Simulation summary

compound; system; functional; remark; result
amorphous In-Ga-Zn oxide (In:Ga:Zn = 2:1:3); O atom (neighbours Ga at 1.82 Å (which has 4 O), Zn at 1.90 Å (4 O), In at 2.21 Å (6 O), In at 2.63 Å (6 O)), defect-free, quenched sample 3, 1 eV broadening, energy scale calibrated to ZnO's measured peak; r²SCAN with a full core hole; "not checked against measurements; a learned potential made the glass"; "peak cross-section of the O K-edge absorption (1st of 3 peaks) 1.12 Mb; peak cross-section of the O K-edge absorption (2nd of 3 peaks) 0.76 Mb; peak cross-section of the O K-edge absorption (3rd of 3 peaks) 0.40 Mb"
amorphous oxide of Ga and Zn in the atomic ratio 1:1; O atom (neighbours Ga at 1.87 Å (which has 4 O), Zn at 1.99 Å (4 O), Zn at 2.04 Å (4 O), Zn at 2.08 Å (4 O)), quenched sample no. 8, free of defects, convolved with a 1 eV broadening function, energies calibrated on the observed peak of ZnO; r²SCAN with a full core hole; "not checked against measurements; a learned potential made the glass"; "peak cross-section of the O K-edge absorption (1st of 2 peaks) 1.34 Mb; peak cross-section of the O K-edge absorption (2nd of 2 peaks) 0.84 Mb"
amorphous oxide of In and Zn in the atomic ratio 2:1; O atom (neighbours In at 2.07 Å (which has 5 O), In at 2.13 Å (6 O), In at 2.17 Å (5 O), In at 2.25 Å (5 O)), quenched sample no. 6, free of defects, convolved with a 1 eV broadening function, energies calibrated on the observed peak of ZnO; LAK with a full core hole on r²SCAN geometries; "not checked against measurements; a learned potential made the glass"; "peak cross-section of the O K-edge absorption (1st of 3 peaks) 0.97 Mb; peak cross-section of the O K-edge absorption (2nd of 3 peaks) 0.76 Mb; peak cross-section of the O K-edge absorption (3rd of 3 peaks) 0.41 Mb"
amorphous oxide of In and Ga in the atomic ratio 2:1; "O atom (of a hydroxyl; neighbours In at 2.09 Å (which has 5 O), In at 2.14 Å (6 O), In at 2.55 Å (6 O); H at 0.992 Å; 0.99 Å from the defect) at interstitial H (charge +1; as a hydroxyl; nearest metals In at 2.5 Å, In at 2.5 Å, In at 2.8 Å, In at 3.0 Å and In at 3.1 Å), convolved with a 1 eV broadening function, energies calibrated on the observed peak of ZnO"; r²SCAN with half a core hole; "not checked against measurements; a learned potential made the glass"; "peak cross-section of the O K-edge absorption (1st of 2 peaks) 0.68 Mb; peak cross-section of the O K-edge absorption (2nd of 2 peaks) 1.53 Mb"
amorphous InGaZnO4 (cooled at 270 K/ps); "O atom (neighbours Ga at 1.80 Å (which has 4 O), Ga at 1.91 Å (5 O), In at 2.18 Å (5 O); 1.93 Å from the defect) at an O vacancy (charge +2; the missing O was bonded to 1 In, 2 Ga and 1 Zn; nearest metals Ga at 2.1 Å, In at 2.2 Å, Ga at 2.3 Å, Zn at 2.4 Å and Ga at 3.6 Å), 1 eV broadening, energy scale calibrated to ZnO's measured peak"; LAK with a full core hole on r²SCAN geometries; "not checked against measurements; a learned potential made the glass"; peak cross-section of the O K-edge absorption (the only peak) 1.13 Mb
a-InGaZnO (In:Ga:Zn = 2:3:1); O atom (neighbours Ga at 1.86 Å (which has 4 O), In at 2.08 Å (5 O), In at 2.09 Å (6 O)), quenched sample no. 5, free of defects, convolved with a 1 eV broadening function, energies calibrated on the observed peak of ZnO; r²SCAN with a full core hole; "not checked against measurements; a learned potential made the glass"; "peak cross-section of the O K-edge absorption (1st of 3 peaks) 0.83 Mb; peak cross-section of the O K-edge absorption (2nd of 3 peaks) 0.90 Mb; peak cross-section of the O K-edge absorption (3rd of 3 peaks) 0.43 Mb"